Computed values

formula  space group  case  theory  cell length a [angstrom]  unit-cell edge length c [angstrom]  crystal density [g/cc]  average nearest-neighbour interatomic distance [angstrom]  smallest first-neighbour distance of gallium [angstrom]  largest Ga–ligand distance in the first coordination shell [angstrom]
In9Al2GaTe3Se9  P31m  +2% biaxial strain in the (0001) plane  PBE+D3(BJ)  7.133  16.70  5.078  2.671  2.635  2.716